Simulation summary

- trigonal Cd3Mg3S5Se (P3m1): PBE+D3(BJ) me* 0.21 mₑ
- trigonal AlIn2P2As (P3m1): r²SCAN me* 0.10 mₑ